crystal, symmetry, theory, interband ε2 (3 eV), interband ε2 (5 eV)
tetragonal La₄Pd₂O, I4/mmm, r2SCAN meta-GGA, 7.4, 6.4
orthorhombic Mg₄RhSn₂, Cmmm, r2SCAN meta-GGA, 16, 7.2